## NaAuCl4 (Cmc21)
r2SCAN results
calculated E_gap: 1.76 eV

## GeSi14C15 (Cm)
HSE06 results
calculated E_gap: 2.84 eV

## NdPtSb (F-43m)
r2SCAN results
remark: 4f levels left out
calculated E_gap: 0.51 eV

## PbCd2HfO6 (R3)
r2SCAN results
calculated E_gap: 1.49 eV